DFT results

γ-Ni, -0.5% (111) biaxial strain; r2SCAN; magnetic moment: 0.7 μB/atom [experimental value: unstrained Ni (fcc, Fm-3m): saturation moment per atom = 0.6 μB]
rutile NiF$_2$ (space group P4$_2$/mnm), (001) plane strained biaxially by +1.6%, remaining dimensions unchanged; PBEsol; magnetic moment: 0.0 μB/atom
FeNiSi$_2$O$_6$ (space group R$\bar{3}$), (0001) plane strained biaxially by +2%, remaining dimensions unchanged; PBE; magnetic moment: 0.6 μB/atom
Re3Mn3In2C2 (space group Pmmm); PBEsol (remark: not the ground state); magnetic moment: 0.7 μB/atom
Fe7Ge4 (space group P-6m2), -1% biaxial strain in the (11-20) plane; PBE; magnetic moment: 1.2 μB/atom
vanadium tantalum oxide (VTaO$_4$) (space group I$\bar{4}$m2), (110) plane strained biaxially by -3%, remaining dimensions unchanged; PBEsol; magnetic moment: 0.3 μB/atom
strontium indium manganese oxide (SrInMnO$_4$) (space group I4mm); r2SCAN (remark: not the ground state); magnetic moment: 0.6 μB/atom
K$_2$OsCl$_4$Br$_2$ (space group Imm2); revTPSS; magnetic moment: 0.2 μB/atom